{"formula": "GeSe2", "sg": "P63mc", "case": "-4.5% biaxial strain parallel to (0001)", "xc": "r2SCAN+rVV10", "remark": "without LO-TO splitting", "ω_max(Γ) [cm^-1]": 310}
{"formula": "ScSn2", "sg": "Cmcm", "xc": "r2SCAN meta-GGA", "density of states within about 0.2 eV of the Fermi energy [states/eV per atom]": 0.436}
{"formula": "In3BN3P", "sg": "P3m1", "case": "+1% biaxial strain parallel to (11-20)", "xc": "MACE-MPA-0 (machine-learned potential)", "remark": "without LO-TO splitting", "ω_max(Γ) [cm^-1]": 737}
{"formula": "Sr2SF2", "sg": "I4/mmm", "xc": "MGGAC", "effective mass of electrons [m_e]": 0.81}
{"formula": "Au2PdIn", "sg": "I-4m2", "xc": "BLYP", "density of states within about 0.2 eV of the Fermi energy [states/eV per atom]": 0.393}
{"formula": "Nb3Pd2", "sg": "I4/mmm", "xc": "DFT (PBEsol)", "density of states within about 0.2 eV of the Fermi energy [states/eV per atom]": 0.744, "C11 [GPa]": 354.8, "C12 [GPa]": 119.3, "C13 [GPa]": 140.6, "C33 [GPa]": 356.6, "C44 [GPa]": 82.26}
{"formula": "MgIn2SiO6", "sg": "R-3", "xc": "RS-DDH", "theoretical band gap [eV]": 4.6}
{"formula": "Y4CSeS2", "sg": "P2/m", "xc": "PET-MAD-S 1.6 (machine-learned potential)", "remark": "without LO-TO splitting", "ω_max(Γ) [cm^-1]": 413}
{"formula": "Hg2Zn4SeTe5", "sg": "P3m1", "xc": "DFT (PBEsol)", "bulk modulus B_0 [GPa]": 48}
{"formula": "WMo2Al", "sg": "Ama2", "xc": "DFT (PBEsol)", "enthalpy of formation [eV per atom]": -0.2}
{"formula": "CsRb2P", "sg": "Fm-3m", "xc": "PBEsol+D3(BJ)", "bulk modulus B_0 [GPa]": 20}
{"formula": "MgNiCuZn", "sg": "F-43m", "case": "at 5 gigapascals", "xc": "r2SCAN meta-GGA", "lowest optical phonon frequency at Γ (imaginary shown as negative) [cm^-1]": 155.4}